DFT results

| formula | symmetry | system | theory | remark | result |
|---|---|---|---|---|---|
| AgCuNiSn | - | (110) film, about 9 Å thick, with Au for the outermost Sn | GGA-PBEsol | - | work function φ 4.74 eV |
| rhombohedral nickel carbide | - | Mn_Ni, 1 in 24 | MACE-MPA-0 (machine-learned potential) | - | ΔE_sub -0.16 eV |
| ZrSiC2 | P63mc | (10-10) surface, 8.5 Å film | HSE06@PBE | - | calculated VBM–CBM gap 0.73 eV |
| ordered Hf0.5Zr0.5O2 | Cmmm | neutral V_Zr, 24-atom cell | GGA-PBE | doubtful | net magnetic moment of the simulation cell (spin only) 3.989 μ_B |